Simulation summary

compound & method & result \\
\hline
MoF4 adsorbed on Mo/Si-terminated tetragonal MoSi2(110) & rev-vdW-DF2 & d(Mo_ads–Si_surf), shortest 2.50 Å; d_min(Mo_ads-Mo_surf) 2.95 Å; d(F_ads–Mo_surf), shortest 2.21 Å; length of the longest Mo-F bond within the adsorbed species 2.02 Å \\
MoH2Cp adsorbed on Si-terminated Mo3Si(110) & rev-vdW-DF2 & d(Mo_ads–Si_surf), shortest 2.44 Å; d_min(Mo_ads-Mo_surf) 2.85 Å; d(H_ads–Mo_surf), shortest 1.85 Å; length of the longest Mo-C bond within the adsorbed species 2.34 Å; C-C bond length of the adsorbed species 1.43 Å; length of the longest Mo-H bond within the adsorbed species 1.86 Å \\
MoF3 on the Si-terminated (110) surface of Mo5Si3 & rev-vdW-DF2 & d(Mo_ads–Si_surf), shortest 2.46 Å; d_min(Mo_ads-Mo_surf) 3.05 Å; d(F_ads–Mo_surf), shortest 2.12 Å; length of the longest Mo-F bond within the adsorbed species 2.10 Å \\